First-principles data

Formula	Space group	System	Theory	Result	lab value
MnFe2Co	P4mm	-	MEAM (force field)	cell volume per atom 11.6 Å³ per atom	-
fcc Pt	-	(001) face, film thickness 11.9 Å	EAM (force field)	surface energy 2.18 J/m2	Pt (Fm-3m): mean surface energy 2.28 J/m² (polycrystal)
Pd2GeSi	Pmc21, No. 26	-	PBE	cell volume per atom 15.8 Å³ per atom	-
BeBr2	Ibam	neutral Be vacancy, 30-atom cell	r2SCAN	computed largest gap near E_F 3.598 eV; computed energy gap between occupied and unoccupied states 1.688 eV	-